| Compound | Space group | Method | Colour parameter L* | Redness (a*) | b* value | CIE 1976 a,b chroma |
|---|---|---|---|---|---|---|
| MgNi5B2 | Immm | r²SCAN | 82 | 0.00 | 9 | 9 |
| Ca2InGa2 | C2/m | r²SCAN | 79 | 1 | -2 | 2 |
| ScIr2SiB | I4mm | r²SCAN | 75 | -2 | 3 | 3 |
| Ir5 Ni1 Rh6 | Cmmm | r²SCAN | 91 | -1 | 2 | 2 |
| Au1 O1 Rb4 | Cmcm | r2SCAN+rVV10 | 24 | 8 | -3 | 8 |
| Rh4 Sc1 Zr3 | Pmmm | r²SCAN | 70 | 8 | 8 | 11 |
| Al4 Ga4 Mg5 | I4/m | r²SCAN | 89 | -2 | -2 | 3 |
| Ba3 In2 Pd4 Zn2 | P-3m1 | r²SCAN | 81 | -2 | 7 | 8 |